First-principles data

At the LDA level, Zr-substituted anatase TiO2 (4 Zr on Ti sites per 8 formula units) (one quasirandom arrangement, vanishing stress tensor, sp. gr. P21, ideal anatase crystal axes labeled so that a ≤ b) (remark: the same calculation in PBEsol on the r2SCAN+rVV10 structure missed its lab check) shows an optical permittivity along a of 5.63, an optical permittivity along b of 5.63 and an optical permittivity along c of 5.15.